[ωB97M-V//ωB97X-D3(BJ)] the gas-phase dissociative ionization e⁻ + GeCl3Br → GeCl2Br + Cl⁺ + 2 e⁻ (remark: not checked against measurements): thermochemical threshold energy at 0 K = 16.71 eV
[PBEsol ΔSCF on r2SCAN+rVV10 geometries] Mo(110), with half a layer of O in threefold hollows (2×1), surface O atom (bonded to 3 Mo, and to Ta of the adsorbate; 0.3 Å above the adsorbate-free surface's top heavy atom) beside intact adsorbed TaCl5, coverage 0.89 per nm² (remark: its lab check passed, but had no case like this; at best metastable, as a reacted form is lower): core-level O 1s binding energy (from the Fermi level, calibrated to one measured line) = 531.53 eV
[rev-vdW-DF2] CoO(iPr-amd) adsorbed on Co(0001), iPr-amd: N,N'-diisopropylacetamidinate (remark: this method missed its lab check): formation energy (against Co(s), CH4(g), NH3(g), H2O(g) and H2(g)) = 5.71 eV
[rev-vdW-DF2 with HSE06 band edges] B-Ta2O5 [C2/c, monoclinic], Cr interstitial defect, with the pure elements as reservoirs (remark: a lower state may be missing; not checked against measurements): formation energy with Fermi level in mid gap = -2.82 eV, most stable charge with Fermi level in mid gap = 3 e
[optB86b-vdW] 1L H-WSTe (S-W-Te, S side down) on 1L WSe2 in the AbA BaB configuration, sites lettered from the bottom, anions in capitals, strained to a common lattice (remark: not checked against measurements): electrostatic potential step (vacuum above minus below) = 1353.8 mV, interlayer shear mode of rigid layers = 14.4 cm-1, interlayer breathing mode of rigid layers = 26.9 cm-1
[harmonic transition-state theory on r2SCAN+rVV10//rev-vdW-DF2] step from cyclo[CH(O)CHCHCHCH]* and O* (initial state) to cyclo[CCHCH(O)CHCH]* and OH* (final state) on the Ru(10-11) facet (remark: the same calculation in rev-vdW-DF2 missed its lab check on barriers): log10 of the forward rate constant in s⁻¹ (200 °C, per site at unit coverages) = -2.5, log10 of the forward rate constant in s⁻¹ (300 °C, per site at unit coverages) = 0.2, log10 of the forward rate constant in s⁻¹ (400 °C, per site at unit coverages) = 2.1, log10 of the backward rate constant in s⁻¹ (300 °C, per site at unit coverages) = 3.7
[one-shot HSE06 on r2SCAN+rVV10 orbitals and geometries] polar o-phase (Pca21) ZrO2 (001) film with 6 layers of metal ions and vacuum on both sides, polar axis c, in-plane lattice relaxed, with areas as cut, bare, faces named by its polarization as cut (remark: not checked against measurements): energy of the crystal that it was cut from relative to the bulk monoclinic (P21/c) phase = 62.4 meV per cation
[r2SCAN+rVV10] a-Al2O3 with a surface OH coverage of 7.2 per nm², reaction OH* + AcOH → OAc* + H2O (AcOH = acetic acid), 1.11 nm² cell (remark: this method missed its lab check on barriers; one patch of a glass that a learned potential made; the slab has a lower form): transition-state energy (relative to the separated reactants) = -0.90 eV